Zr3O (#182), (11-21) surface, outermost layer O, subsurface 3 Zr by r²SCAN => workfunction 3.56 eV
C16H36Ag2N4O5 (#5), (10-1) surface, outermost layer H (out of 3 H), subsurface H (out of CH3O), C, CH2O (out of CH3O), 2 H, 2 H (out of 3 H) and O by r2SCAN+rVV10 => filled surface-state level above E_v 0.16 eV, mean tensile surface stress (τ_11 + τ_22)/2 0.0 N/m
moganite (SiO2), N-for-O substitution, site 8f at 0.21 0.43 0.69 by r2SCAN with HSE06 band edges => spectral width of the emission at T = 300 K (e⁻ capture, initial q = 0) 0.86 eV
ScMnGe (#189), (11-21) surface, outermost layer 2 Ge, subsurface 2 Sc by r²SCAN => workfunction 4.19 eV
LiYW2O8 (#13), (100) surface, outermost layer a half-occupied layer of Li, subsurface O by r²SCAN => vertical relaxation of surface lithium (negative towards the centre of the slab) -0.55 angstrom
Ti4MoC4 (#87), (110) surface, outermost layer a half-occupied layer of Mo, subsurface TiC by r²SCAN => mean tensile surface stress (τ_11 + τ_22)/2 1.0 N/m
V4SiSe4S4 (F-43m), (110) surface, ending in half a plane of Se2S2 over V, V2SiSe2S2, V and Se2S2, from the bulk band edges by HSE06 => ionization potential 5.86 eV
orthorhombic MgSiN2 (Pna21), Si on Mg's site by r2SCAN with HSE06 band edges => PL band width W(300 K) for hole capture by the 0 state 0.76 eV
Pb2O3 (#14), F-for-O substitution, site 4e at 0.37 0.13 0.76, in equilibrium with the phases into which the crystal would decompose by r2SCAN with HSE06 band edges (remark: further charges may be stable) => defect formation energy at the valence band maximum (q = +1) -0.67 eV, defect formation energy at the valence band maximum (q = -1) 2.34 eV
D019 Mn3Ga (P63/mmc), dilute W solute by r²SCAN (remark: it replaces Mn; with a chemical potential of -0.08 eV for the replaced atom) => solution energy relative to the elemental solute 0.59 eV
m-HfO2, complex of an Al-for-Hf substitution and a Ba-for-Hf substitution by r²SCAN => metastable trap level E_t − E_v (-3/-2) 1.64 eV
ScVO2(SeO3)2 (#14), N-for-O substitution, site 4e at 0.5 0.57 0.97 by r2SCAN with HSE06 band edges => ZPL (e⁻ capture at q = 0) 2.39 eV, Franck–Condon relaxation energy on electron trapping by the 0 charge state 0.97 eV, mean phonon energy of the q → q − 1 electron-capture transition with q = 0 64 meV, S (Huang–Rhys, lower bound) for e⁻ capture at q = 0 15.3, classical barrier for nonradiative electron capture in the 0 charge state 0.52 eV, peak emission energy E_em for electron capture at charge 0 (if radiative) 1.42 eV
ScNbO4 (#30), F-for-O substitution, site 4c at 0.19 0.21 0.29, in the growth that favours it most by r2SCAN with HSE06 band edges (remark: further charges may be stable) => midgap formation energy -0.98 eV
Mg2Ni3Rh (#166), (10-11) surface, outermost layer a half-occupied layer of Ni, subsurface Mg by r²SCAN => workfunction 3.46 eV
ThRu2Si2 (#139) by r²SCAN => volume 17.3 Å³ per atom
Sr6CaZr(BO3)6 (#148), (11-20) surface, outermost layer O, subsurface a half-occupied layer of Sr and Sr, from the bulk band edges by r²SCAN => CBM depth below vacuum -0.44 eV
AgGa3As2Se2 (#115), Mg-for-Ga substitution, site 2f at 0.5 0.5 0.26, in the growth that favours it most by r2SCAN with HSE06 band edges => midgap formation energy 0.80 eV
InP, complex of a Mg-for-In substitution and an In-site vacancy by HSE06 (remark: Mg_In–v_In can rearrange into a lower defect) => total magnetic moment in charge state -3 1 Bohr magnetons
cubic Sc2O3 (Ia-3), Al on Sc's site next to F on O's site by HSE06 => trap level E_t − E_v (0/+1) 5.35 eV, trap depth E_c − E_t (0/+1) 0.35 eV, trap level E_t − E_v (-1/0) 5.40 eV, trap depth E_c − E_t (-1/0) 0.29 eV
Sr2Rh4GaSb3 (#115), (101) surface, outermost layer 2 Sr, subsurface RhSb by r²SCAN => workfunction 2.16 eV
ordered AgIn0.5Ga0.5Te2 (#82), (110) surface, outermost layer AgGaTe2, subsurface Te, from the bulk band edges by r2SCAN+rVV10 => ionization potential 5.20 eV
Ti3W (#225), (111) surface, outermost layer a half-occupied layer of Ti, subsurface Ti and W by r²SCAN => local magnetic moment of the topmost Ti atoms 0.89 Bohr magnetons, local magnetic moment of the topmost W atoms 0.39 Bohr magnetons
C11H18CdO10 (#2), (010) surface, outermost layer 4 H (out of H4O), subsurface H, CHO, O (out of H4O) and H by r2SCAN+rVV10 => mean tensile surface stress (τ_11 + τ_22)/2 0.2 N/m
Nb3AsTe3 (P63/m), (11-20) surface, ending in Te over NbTe2, Nb and Nb by r²SCAN => vertical relaxation of surface tellurium (negative towards the centre of the slab) -0.30 angstrom